reaction intermediate of HF attack, with H$_{3}$O⁺, on the In-O bond of the In$_{2}$O$_{3}$ model cluster InCl$_{2}$(H$_{2}$O)-OIn(OH)$_{2}$(H$_{2}$O) in water, 3 further explicit waters, etchant at 1 mol/L, its parts already together, a path on which the metal first binds the new group; at this point: with the bond whole and a new group other than water on the metal / B3LYP-D4/C-PCM / In-O distance (bond to the leaving group) 2.167 Å / In-F distance (new bond) 2.121 Å / angle between the new bond and the bond to the leaving group 97 degrees